DFT results

amorphous In-Ga oxide (In:Ga = 2:1), O atom (bonded to 2 In and 1 Ga; 3.53 Å from the defect) at interstitial H (charge -1; as H on metal; nearest metals Ga at 1.7 Å, In at 1.9 Å, Ga at 3.0 Å, In at 3.2 Å and In at 3.4 Å) by r2SCAN meta-GGA (remark: such values missed their lab check; a learned potential made the glass; the structure isn't a minimum in HSE06; usually not the lowest form at this charge) → NQCC C_Q for ¹⁷O 4.64 MHz, ηQ 0.43